First-principles data

Ru2NiCu5 (P3m1) was studied in PET-OMat-S (machine-learned potential), where its heat of formation equals 0.1 eV atom⁻¹. A neutral indium vacancy (6-fold site) in cadmium zinc indium oxide (CdZnIn4O8) (R3m) (28-atom supercell, elemental reference states) was studied in HSE (remark: doubtful: it includes the strain energy of another functional's geometry), where its E_form equals 9.1 eV. Within LDA, a sheet of Hf2 Se5 Te3 Ti2 (Pm) (3 monolayers) (remark: doubtful) is found to have an E_vac − EF of 5.3 eV. Within r²SCAN, a neutral phosphorus-on-arsenic antisite (site 1 of 3) in As5 Ga6 P1 (R3) (supercell size: 24 atoms) is found to have a calculated max. energy gap near EF of 1.150 eV and a calculated HOMO-LUMO energy gap ΔEHL of 1.150 eV.